Compound  System  Functional  Closest Sn-Ru approach [Å]  Closest Sn-Al approach [Å]  Sn solute Bader net charge [e]  Segregation-induced normal expansion of the grain boundary, relative to the undecorated boundary [Å]
substitutional Sn on Al sites at the Σ3 (112)[1-10] STGB in CsCl-structured RuAl  solute coverage 2.29 atoms/nm²  DFT-r2SCAN  2.64  3.04  0.57  0.09